DFT results

[r2SCAN+rVV10] RhZrTe4 (Pmn21): density = 7.03 g/cm³, energy above competing phases = 31 meV/atom, cohesive energy = 4.37 eV/atom, states at Fermi level = 0.31 per eV per atom
[AFQMC on cohesion (against r2SCAN+rVV10)] LiCuS (No. 216): correction by AFQMC to the cohesive energy = -0.11 eV per atom